| Compound | Space group | Case | Theory | Remark | Result |
|---|---|---|---|---|---|
| amorphous indium gallium zinc oxide with an atomic ratio of In:Ga:Zn = 1:3:2 | - | O atom (neighbours Ga at 1.96 Å (which has 5 O), Zn at 1.97 Å (4 O), Zn at 1.98 Å (5 O), Zn at 2.06 Å (4 O); 3.55 Å from the defect) at an O vacancy (charge 0; the missing O was bonded to 1 In, 1 Ga and 2 Zn; nearest metals Ga at 1.4 Å, Zn at 1.4 Å, In at 2.5 Å, Zn at 2.7 Å and Zn at 3.4 Å), 1 eV smearing, energy calibration from the experimental ZnO peak position | r2SCAN with half a core hole | such values missed their lab check; a learned potential made the glass | photon energy at which the O K-edge absorption cross section first reaches 0.25 Mb 532.06 eV; intensity-weighted mean energy of the O K-edge absorption (528–548 eV) 539.28 eV; position of the 1st of 2 absorption peaks at the O K edge 535.3 eV; O K-edge absorption peak energy (2nd of 2 peaks) 540.2 eV |
| Sc-doped polar orthorhombic Hf$_{0.5}$Zr$_{0.5}$O$_{2}$ (Pca2₁) with Sc on 12.5% of cation sites and charge-compensating vacancies on 3.12% of O sites | - | zero stress, single Hf$_{14}$Zr$_{14}$Sc$_{4}$O$_{62}$ SQS, single domain, axis 1 ∥ long axis, axis 3 ∥ P (fluorite reference) | DFT (LDA) | not checked against measurements; the polar phase is strongly distorted | elastic tensor component C$_{44}$ 67 GPa; elastic tensor component C$_{55}$ 57 GPa; elastic tensor component C$_{66}$ 92 GPa |
| gas-phase ion-pair formation e⁻ + SiH2(OMe) → SiH2⁻ + OCH3⁺ (rearranged) + e⁻ | - | - | PBE0-D3(BJ)//ωB97X-D3(BJ) | not checked against measurements | 0 K thermochemical limit for the reaction 9.84 eV |
| θ-CuAl$_{2}$(001) slab with one P atom substituted at the Cu site 1.0 Å below its Al-terminated surface | - | P moves off-site on relaxation | RPBE on rescaled rev-vdW-DF2 geometries | the same calculation in rev-vdW-DF2 missed its lab check on pure metals | E$_{subst}$ for P replacing Cu, with μ(P) = E(PH$_{3}$, gas) − (3/2)E(H$_{2}$, gas) and μ(Cu) = E(solid Cu) per atom -0.20 eV; segregation energy relative to the equivalent site 3.5 Å below the surface (negative if this site is favored) -1.45 eV |
| Hf$_{0.5}$Zr$_{0.5}$O$_{2}$ (polar orthorhombic, Pca2_1) co-doped with La on 12.5% and Ti on 6.25% of cation sites, with charge-compensating vacancies on 3.12% of the O sublattice | - | all stresses relaxed to zero, one SQS model Hf$_{13}$Zr$_{13}$La$_{4}$Ti$_{2}$O$_{62}$, homogeneous (not domain-wall) switching with polar and spacer layers swapped | r2SCAN+rVV10 | includes an atom's hop to another site | mean anion displacement relative to the cations 0.457 Å; effective charge per anion over the polarization reversal path -1.98 e |
| SiO$_{2}$ on (110)-oriented Si | - | Si dangling bond (backed by three Si, a centre of the Pb family) near the interface, 0.9 Å into the Si from interface 1, total charge 0, reaction: Si• + H2O → Si-OH + H | RPBE | one path at one site in one model; the bonds that change differ from those named; the released atom ends up bonded, not free; not checked against measurements | saddle-point energy relative to the neutral dangling bond and H$_{2}$O at infinite separation 1.22 eV; FS energy referenced to the separated reactants, neutral dangling bond and gas-phase H$_{2}$O 0.34 eV |
| calcium- and hafnium-codoped wurtzite AlN, with 16.7% and 16.7% of cation sites occupied, respectively | - | zero pressure, single Al$_{32}$Ca$_{8}$Hf$_{8}$N$_{48}$ SQS realization, uniform (no nucleation or domain walls) switching through the layered hexagonal structure | DFT-PBEsol | not checked against measurements | energy barrier for polarization reversal 123.0 meV per formula unit; energy of the switched state referenced to the as-built state, dopants staying on the same sites -14.5 meV per formula unit; c-axis spontaneous polarization, half the polarization change on switching 111.1 μC cm⁻² |
| Al(N(CH$_{3}$)$_{2}$)Cl$_{2}$ surface species on γ-TiAl(110) cut so that Al forms the outermost layer | - | - | r2SCAN+rVV10//rev-vdW-DF2 | the same calculation in rev-vdW-DF2 missed its lab check on binding energies; the slab's lower magnetic state isn't used | harmonic ΔG$_{ads}$ at 200 °C, 10 Pa -1.19 eV; harmonic ΔG$_{ads}$ at 300 °C, 10 Pa -0.90 eV; harmonic ΔG$_{ads}$ at 400 °C, 10 Pa -0.62 eV |
| single Au atom on unsupported monolayer hexagonal BN with a six-atom ring hole passivated by 6 H, one per rim atom | - | - | RPBE on r2SCAN+rVV10 geometries | not checked against measurements | ΔE‡ for passage through the sheet, relative to the landing site 0.75 eV |
| Si2N2O | Cmc21 | C on N's site next to a vacancy of N, charge +3, spin 1/2, about C1 symmetry, nucleus: Si with 1 O at 1.61 Å, 2 N at 1.71 to 1.72 Å and 1 C at 1.81 Å, 1.81 Å from the atom with the most spin | DD-PBE0 on HSE06 geometries | - | Voronoi spin population of the atom 0.009 electrons |
| decomposition of adsorbed CH$_{2}$NH$_{2}$ to adsorbed CH$_{2}$ and adsorbed NH$_{2}$ on Hf/N-terminated HfN(100) | - | - | optB88-vdW//rev-vdW-DF2 | the same calculation in rev-vdW-DF2 missed its lab check; the program warned about an electronic state | transition-state energy relative to the adsorbed reactant 1.01 eV |
| monoclinic ZrO$_{2}$ | P2$_{1}$/c, monoclinic | F$_{\mathrm{i}}$-Cl$_{\mathrm{O}}$ complex, q = +2, 3-fold coordinated O site, host O–Zr bond lengths 2.05–2.16 Å | DFT-r2SCAN | such values missed their lab check | initial-state shift in O 1s core-electron binding energy (ΔCEBE) from its perfect-crystal value, for a single atom 3.2 Å from the defect center 0.59 eV; initial-state shift in O 1s core-electron binding energy (ΔCEBE) from its perfect-crystal value, for a single atom 3.5 Å from the defect center 0.25 eV; initial-state shift in O 1s core-electron binding energy (ΔCEBE) from its perfect-crystal value, for a single atom 3.6 Å from the defect center 0.24 eV; initial-state shift in O 1s core-electron binding energy (ΔCEBE) from its perfect-crystal value, for a single atom 3.8 Å from the defect center 0.21 eV; initial-state shift in O 1s core-electron binding energy (ΔCEBE) from its perfect-crystal value, for a single atom 4.0 Å from the defect center 0.64 eV |
| complexation equilibrium [Co(H$_{2}$O)$_{6}$]²⁺ + C$_{3}$H$_{3}$N$_{2}$⁻ ⇌ [Co(C$_{3}$H$_{4}$N$_{2}$)(OH)(H$_{2}$O)$_{4}$]⁺ + H$_{2}$O in water | - | ligand, in any protonation state: imidazole | r2SCAN-D4/SMD//B3LYP-D4 with no outer waters | the same calculation in ωB97M-V/SMD missed its lab check; the method's mean absolute error on like measurements is 8.8 log units | log₁₀ K$_{bind}$ (25 °C) 12.4 |
| As substituting for Si at the coincidence interface of C54 TiSi2(001) with two sheets of graphene | - | substituting for Si 2.0 Å from the interface plane, one solute atom per 0.59 nm², matched at 1:4 surface cells, rotated by 0.1°, graphene strained by -2.8% and -3.4%, with a the shortest axis and c the longest | r2SCAN+rVV10 | not checked against measurements; an idealized interface, with no sites tried inside the graphene | bulk-to-segregation-site energy difference for the solute, substitutional in bulk TiSi$_{2}$ as reference (negative = exothermic segregation) -0.05 eV |
| an isolated pair of neutral C and Sr atoms | - | lowest electronic state found, the interaction energy over the bare nuclei's repulsion | scalar-relativistic r2SCAN | not checked against measurements | V(r)/[Z₁Z₂e²/(4πε₀r)] at a separation of 1.5 Å 0.00123; V(r)/[Z₁Z₂e²/(4πε₀r)] at a separation of 1.6 Å 0.000585; V(r)/[Z₁Z₂e²/(4πε₀r)] at a separation of 1.8 Å -0.000331; V(r)/[Z₁Z₂e²/(4πε₀r)] at a separation of 2 Å -0.00107 |
| N(CH3)3 adsorbed on Rh(111) | - | - | optB88-vdW//rev-vdW-DF2 | the same calculation in rev-vdW-DF2 missed its lab check | surface binding energy of the adsorbate, E$_{b}$ (negative if bound) -1.40 eV; formation energy (gas-phase references: CH$_{4}$, NH$_{3}$, H$_{2}$) 1.21 eV |
| CH$_{2}$C(ads) on Mo(110) | - | - | optB88-vdW//rev-vdW-DF2 | the same calculation in rev-vdW-DF2 missed its lab check; some starts fell apart, so it may be short-lived | reaction energy of formation from gaseous CH$_{4}$ and gaseous H$_{2}$ 1.34 eV |
| amorphous SiO2 with 4.1 OH per nm² | - | band of the torsion of CH3 bonded to C (mixed with the skeletal bend at Hf bonded to three N and O; 2 modes per cell) at the reacting site after the step O-H* + Hf(NEtMe)4 → O-Hf(NEtMe)3* + HNEtMe, 1.5 nm² cell | r2SCAN+rVV10 | such values missed their lab check in r2SCAN+rVV10; one small patch, and a learned potential made the glass; the product may have lower forms; less sure, as it couples to atoms that were held | harmonic freq. (intensity-weighted avg.) 318 cm⁻¹; vibrational wavenumber in the harmonic approximation with hydrogen exchanged for deuterium 264 cm⁻¹ |
| hydrolysis of the Si–N bond in the silicon nitride cluster model Si(NHSiH$_{3}$)$_{2}$(NH$_{2}$)-NHSiH$_{3}$ by water in aqueous solution | - | extra explicit H2O: 3, medium: pure water, mechanism: associative | ωB97M-V/C-PCM//B3LYP-D4 | this method missed its lab check; the change with temperature is unreliable; ωB97M-V's Si-N barriers are far below those from measured etch rates | log10 k (Eyring, per bond, k in s⁻¹, 80 °C, pure water) -2.0; log10 k (Eyring, per bond, k in s⁻¹, 160 °C, pure water) -1.0 |
| solid Ti(C10H18P3)2 (C10H18P3 has SMILES CC(C)(C)c1p[p-]c(C(C)(C)C)p1) | - | molecular crystal, space group C2221, 2 formula units per primitive cell, an ordered model of a disordered crystal | PBE0-D4//rev-vdW-DF2 | the same calculation in rev-vdW-DF2 missed its lab check on differences between like compounds | sublimation energy at 0 K without ZPE 132.1 kJ/mol; subl. enthalpy (298 K, ΔE$_{static}$ − 2RT approximation) 127.1 kJ/mol; D4 dispersion contribution to the static sublimation energy 160.2 kJ/mol |
| ordered Hf$_{0.5}$Zr$_{0.5}$O$_{2}$ | Pc, monoclinic | V$_{\mathrm{O}}$-C$_{\mathrm{O}}$ complex, polar orthorhombic phase, Hf and Zr in alternate (001) planes, charge +2, on the O site with 2 Hf at 2.04 to 2.14 Å and 1 Zr at 2.17 Å and the O site with 2 Zr at 2.03 to 2.16 Å and 1 Hf at 2.13 Å, atom: O with 1 C at 1.57 Å, 1 Hf at 2.13 Å and 2 Zr at 2.14 to 2.21 Å, 1.6 Å from the defect | HSE06 ΔSCF on r2SCAN geometries | such values missed their lab check | O 1s BE shift referenced to the same crystallographic site in the pristine host 1.77 eV; O 1s core-level binding energy shift relative to the average over O sites in the perfect crystal 1.54 eV |
| bixbyite Y$_{2}$O$_{3}$ | - | Zn$_{\mathrm{i}}$, Δμ$_{i}$ = 0 for all elements, relative to the elemental phases | DFT-HSE06 | a lower state may be missing; not checked against measurements | formation energy (E$_{F}$ = E$_{g}$/2) 1.77 eV; stable charge state q at midgap E$_{F}$ 2 e; charge-state +2 formation energy (E$_{F}$ at the VB maximum) -3.89 eV; charge-state 0 formation energy (E$_{F}$ at the VB maximum) 4.79 eV; charge-state -1 formation energy (E$_{F}$ at the VB maximum) 9.72 eV |
| amorphous In-Ga-Zn oxide (In:Ga:Zn = 1:1:2) | - | O atom (neighbours Zn at 1.90 Å (which has 4 O), Zn at 1.91 Å (4 O), Zn at 1.97 Å (4 O); 3.0 Å from the defect) at an O vacancy holding one H (charge -1; as H on metal; the missing O was bonded to 2 Ga and 1 Zn; nearest metals Ga at 1.6 Å, Zn at 2.0 Å, In at 3.0 Å, Zn at 3.2 Å and Zn at 3.4 Å) | LAK ΔSCF on r2SCAN geometries | not checked against measurements; a learned potential made the glass; it may ionize in a larger cell; metals trap two of the electrons, and in HSE06 such forms are almost never as stable as charge +1; includes a lasting rearrangement of the glass; without the cell's charged background, about 0.2 eV higher per unit of positive charge | O 1s core-level binding energy shift relative to the O average in the defect-free film -0.84 eV |
| Mg-doped wurtzite ZnO with Mg on 66.7% of cation sites | - | zero stress, single Mg$_{32}$Zn$_{16}$O$_{48}$ SQS, lowest-energy unconstrained switching path found, 48 f.u. reversed | DFT-PBEsol | not checked against measurements; the path passes a structure below both polar states; its saddle is one of uniform reversal | energy barrier for polarization reversal 19.2 meV per formula unit |
| Hf single atom on pristine 1T-phase ZrS$_{2}$ monolayer, free-standing | - | - | r2SCAN+rVV10 | not checked against measurements | ΔE‡ for passage through the sheet, relative to the landing site 2.29 eV |
| tantalum boride (TaB$_{2}$) | P6/mmm, hexagonal | Co$_{\mathrm{Ta}}$ | RPBE on r2SCAN geometries | not checked against measurements | heat of solution of cobalt (references: bulk Co and bulk Ta) 0.89 eV |
| CH$_{3}$CCHC on the Co/Si-terminated (110) surface of CoSi$_{2}$ | - | - | r2SCAN+rVV10//rev-vdW-DF2 | the same calculation in rev-vdW-DF2 missed its lab check | reaction energy of formation from gaseous CH$_{4}$ and gaseous H$_{2}$ 4.62 eV |
| magnesium oxide (MgO) | - | P$_{\mathrm{O}}$ | DD-RSH-CAM | - | nearest-neighbour P–Mg distance, charge state -1 2.28 Å; displacement of P from the lattice site in charge state -1 0.00 Å |
| bare Co(0001) | - | reaction [C2H3O2]* + MoCl5 → Cl* + [C2H3O2]MoCl4* at a full inhibitor layer of acetic acid (bound by AcOH → C2H3O2* + ½ H2; 6.8 per nm²), less one molecule per cell,, 1.47 nm² cell | rev-vdW-DF2//r2SCAN+rVV10 | not checked against measurements; from a constrained structure, not a true saddle; the top may be a constrained point on the way into the layer | saddle-point energy relative to the isolated reactants -1.27 eV |
| Al/o-ZrO$_{2}$/Al stack in short circuit ((001)-oriented Pca2_1 film, (111)-oriented metal) | - | film: 8 cation layers, single domain, electrodes: FCC Al strained to film, interfaces: abrupt, polarization reference: cubic fluorite | LDA on r2SCAN+rVV10 geometries | the same calculation in r2SCAN+rVV10 missed its lab check; the electrode is strained by up to 6.5%; includes any change in the interface's bonding | change in electron Schottky barrier height on polarization reversal (P away from minus toward the electrode) -0.09 eV |
| V_O defect in a stack of a-Al$_{2}$O$_{3}$ sandwiched between TiN(001) electrodes, with added O at an areal density of 5.2 nm⁻² | - | in amorphous Al$_{2}$O$_{3}$, 7.7 Å from the outermost electrode layer at interface 2, site with 4 Al nearest neighbours, areal density 8.6×10¹³ cm⁻² | LAK | one site in one model; only metastable here; includes a wider rearrangement of the stack; a lone defect's would differ; not checked against measurements | defect formation energy, E$_{F}$ set by the metal electrode, μ from the total energy of the O$_{2}$ molecule 4.56 eV; O scavenging energy, site to electrode interstitial (negative if favorable) 6.27 eV; oxygen scavenging energy of this site, with the O filling an existing N vacancy of the electrode (negative = favorable) -0.18 eV |
| amorphous In-Ga-Zn oxide (In:Ga:Zn = 3:1:2) | - | In atom (bonded to 5 O; 2.80 Å from the defect) at interstitial H (charge -1; as a hydroxyl; nearest metals Ga at 2.5 Å, In at 2.8 Å, Zn at 2.8 Å, Zn at 3.2 Å and Ga at 3.3 Å) | DFT-r2SCAN | not checked against measurements; a learned potential made the glass; it may ionize in a larger cell; metals trap two of the electrons, and in HSE06 such forms are almost never as stable as charge +1; without the cell's charged background, about 0.2 eV higher per unit of positive charge; with the core hole its sign may differ | initial-state In 1s core-level shift (CLS) from the mean In binding energy in the defect-free film 0.56 eV; initial-state In 1s core-level binding energy shift relative to the same atom in the defect-free structure 0.58 eV |